Calculated properties

gaseous CoCp(CO)(SMe2), name: carbonyl(cyclopentadienyl)(dimethyl sulfide)cobalt by ωB97X-D3(BJ) (remark: a ground state's spin is unsure) => Hirshfeld atomic charge of Co -0.07 e, total Hirshfeld charge of the cyclopentadienyl group -0.07 e, Hirshfeld partial charge on the carbonyl (CO) ligand -0.11 e, total Hirshfeld charge on the Me₂S ligand 0.24 e
gaseous CoCp(SMe2), name: (cyclopentadienyl)(dimethyl sulfide)cobalt by ωB97X-D3(BJ) => Hirshfeld atomic charge of Co 0.03 e, total Hirshfeld charge of the cyclopentadienyl group -0.26 e, total Hirshfeld charge on the Me₂S ligand 0.23 e, Hirshfeld spin population ρ_spin(Co) 1.85, Hirshfeld spin on Cp 0.11, Hirshfeld spin population on the dimethyl sulfide ligand 0.04